DFT results

| crystal | symmetry | system | observed | theory | remark | result |
|---|---|---|---|---|---|---|
| NbTiGe2Si2 | #22 | - | - | MACE-MPA-0 (machine-learned potential) | - | frequency of the lowest Γ-point optical mode (negative values denote imaginary frequencies) 127.0 cm⁻¹ |
| PtS2 (platinum sulfide) | #164 | +2% biaxial strain in (0001), no Poisson relaxation | - | PET-MAD-S 1.6+D3(BJ) (machine-learned potential) | doubtful: it relaxed to a cell whose proportions differ from the given one's by over 8% | frequency of the lowest Γ-point optical mode (negative values denote imaginary frequencies) 297.4 cm⁻¹ |
| 1T-NbSe2 | P-3m1 | -1% biaxial strain in the (0001) plane | - | r2SCAN+rVV10 | - | frequency of the lowest Γ-point optical mode (negative values denote imaginary frequencies) 152.4 cm⁻¹ |
| WSSe | - | nanosheet | - | DFT (r2SCAN) | - | frequency of the lowest Γ-point optical mode (negative values denote imaginary frequencies) 203.1 cm⁻¹ |
| Ir11Ni | P-6m2 | - | - | PET-OMat-S (machine-learned potential) | - | frequency of the lowest Γ-point optical mode (negative values denote imaginary frequencies) 23.58 cm⁻¹ |
| LaCrO3 | Pnma | on the lattice of YCrO3 | - | SevenNet-l3i5 (machine-learned potential) | - | frequency of the lowest Γ-point optical mode (negative values denote imaginary frequencies) 89.67 cm⁻¹ |
| BaTiO3 (barium titanium oxide) | #38 | - | refractive index = 2.395 (orthorhombic, at 589 nm, least principal value); BaTiO3 (P4mm): electronic permittivity = 5.8 (square of refractive index) | DFT (PBE) | - | frequency of the lowest Γ-point optical mode (negative values denote imaginary frequencies) -50.59 cm⁻¹; orientationally averaged electronic relative permittivity εr,∞ 5.561; long-wavelength index of refraction (isotropic average) 2.358 |
| Mg6ZnO7 (magnesium zinc oxide) | #12 | - | - | SevenNet-l3i5 (machine-learned potential) | - | frequency of the lowest Γ-point optical mode (negative values denote imaginary frequencies) 128.6 cm⁻¹ |